At the HSE06 level, monoclinic SnBi$_2$FeO$_6$ in P2$_1$/c shows a formation enthalpy of -1.33 eV per atom.
At the HSE06 level, monoclinic Al$_2$In$_2$SeS$_3$ in Cm (remark: doubtful: it includes the strain energy of another functional's geometry) shows a formation enthalpy of -0.86 eV per atom.
According to PBEsol, cubic CoRhMnTi in F-43m has a formation enthalpy of -0.36 eV per atom.
At the BEEF-vdW level, cubic ordered In$_{0.75}$Ga$_{0.25}$P in Pm-3m shows a formation enthalpy of 0.07 eV per atom.
At the HSE06 level, tetragonal Zr$_4$NS in I4$_1$md (remark: doubtful: it includes the strain energy of another functional's geometry) shows a formation enthalpy of -1.21 eV per atom.
According to PBEsol, tetragonal Cr$_2$ReO$_6$ in P4$_2$/mnm has a formation enthalpy of -1.84 eV per atom.
At the r2SCAN level, orthorhombic Zn$_2$K$_2$Rb$_2$SiGe in Amm2 shows a formation enthalpy of -0.13 eV per atom.
According to r2SCAN, Ag2Zn4AlGaO8 in Amm2 has a formation enthalpy of -1.66 eV per atom.
According to MS-PBEl, orthorhombic Sn$_2$Ir$_2$ZrHf in Pmn2$_1$ (remark: doubtful: it includes the strain energy of another functional's geometry) has a formation enthalpy of -0.61 eV per atom.
At the r2SCAN+D3(BJ) level, rhombohedral ordered Hf$_{0.75}$Ti$_{0.25}$Te$_2$ in R-3m shows a formation enthalpy of -0.93 eV per atom.
According to HSE06, tetragonal Cu$_5$Au$_4$Pt in P4/mmm (remark: doubtful: it includes the strain energy of another functional's geometry) has a formation enthalpy of -0.12 eV per atom.
According to r2SCAN, rhombohedral CrNb$_2$ZrC$_4$ in R3m (remark: doubtful) has a formation enthalpy of -0.58 eV per atom.
According to PBEsol, Ni2CuSn4 in R-3m has a formation enthalpy of -0.21 eV per atom.
At the SCAN+rVV10 level, monoclinic Cd$_2$BaCs$_2$O$_4$ in C2/m (remark: doubtful: it includes the strain energy of another functional's geometry) shows a formation enthalpy of -1.67 eV per atom.
At the SevenNet-0 (machine-learned potential) level, Ga3AlBi4O12 in P2, #3 shows a formation enthalpy of -1.72 eV per atom.
According to r2SCAN+rVV10, a 2D slab of monoclinic TlOsOCl$_4$ in C2/m (layer count 1) has a formation enthalpy of -0.91 eV per atom.
According to rev-vdW-DF2, trigonal NbZrCN in P3m1 (remark: doubtful: it includes the strain energy of another functional's geometry) has a formation enthalpy of -1.20 eV per atom.
According to LDA, monoclinic SnTaS$_4$ in C2/m (remark: doubtful: it includes the strain energy of another functional's geometry) has a formation enthalpy of -0.77 eV per atom.
At the PBEsol level, triclinic YNa$_2$KBr$_3$Cl$_3$ in P1 shows a formation enthalpy of -1.99 eV per atom.
At the HSE06 level, monoclinic Hg$_2$K$_2$SO$_3$Cl$_4$ in P2$_1$/m shows a formation enthalpy of -1.33 eV per atom.
At the MACE-MPA-0 (machine-learned potential) level, monoclinic Ni$_3$Co$_2$ in C2/m shows a formation enthalpy of -0.01 eV per atom.
According to LDA, trigonal AlPSiS in P3m1 has a formation enthalpy of -0.54 eV per atom.
According to r2SCAN, orthorhombic SnZnCa in Pnma has a formation enthalpy of -0.57 eV per atom.
At the HSE06 level, YMo4Cu3O12 in Im-3 shows a formation enthalpy of -1.61 eV per atom.